NbCoAl₅ [P4/mmm, No. 123], neutral vacancy on the Co sublattice, periodic cell with 28 atoms by HSE06 hybrid DFT => near-Fermi-level density of states (DOS, window half-width ≈ 0.4 eV) 0.390 states/eV per atom
Y3AgCu2 [P4/mmm], (110) surface, 9.8 Å film by r2SCAN meta-GGA => vacuum work function 3.29 eV
CrNi2 [I4/mmm] by DFT (PBEsol) => computed band gap E_g 0.00 eV
Cu4GaTe5 [R3m] by r2SCAN+SOC (remark: doubtful: it includes the strain energy of another functional's geometry) => heat of formation -0.14 eV per atom
Li₂Sn₂Se₃ [P1̄, No. 2], Li-site Pd, 1/10 substitution by HSE06 hybrid DFT (remark: doubtful: it includes the strain energy of another functional's geometry) => substitutional energy 2.23 eV
ZrAg₄, (001)-oriented film, ~14 Å thick ({110} of the parent cubic lattice) by MS0 => vacuum work function 3.45 eV
Mg₂Ge₂P₃Sb [C2, No. 5] by r2SCAN meta-GGA => conduction-band effective mass 0.24 m_e
CsRbCd₂Sb₂ [P4mm, No. 99], Cd-site Li, 1/8 substitution by PET-OMat-S (machine-learned potential) => substitutional energy -0.37 eV
Sc₂O, (101)-oriented film, roughly 12 angstroms thick by DFT (PBEsol) => unit-cell edge length a 4.349 Å, lattice constant b 10.53 Å, mean nearest-neighbour (NN) spacing 2.149 Å, vertical distance between the top and bottom atoms 10.65 Å
Ti₈Ta [I4/mmm, No. 139], (110) facet, film 6.1 angstroms in thickness by HSE06 hybrid DFT => vacuum work function 3.94 eV
Pt₃Ag₂ [I4/mmm, No. 139], (110) facet, film 5.9 angstroms in thickness by TASK => near-Fermi-level density of states (DOS, window half-width ≈ 0.2 eV) 0.947 states/eV per atom
orthorhombic LaYbO₃ [Pnma, No. 62], (100) facet, film 9.0 angstroms in thickness by r2SCAN meta-GGA (remark: 4f levels left out) => ionisation energy 5.51 eV